compound & case & method & remark & computed gap of the cell at Γ (at the transition state) [eV] & computed gap of the cell at Γ (in the product) [eV] \\
\hline
amorphous MgSiO$_{3}$ network & reaction Si-O + H2O → Si-OH + H-O of one molecule with one Si-O bond, at a representative 1.62 Å Si–O bond, with the attacked Si coordinated by 4 O, and the leaving O by 1 Si and 2 Mg at 98° and 130° to that bond & PBE0-D3(BJ) on r2SCAN+rVV10 geometries & a learned potential made the glass; the attacked bond doesn't fully break & 6.48 & 6.43 \\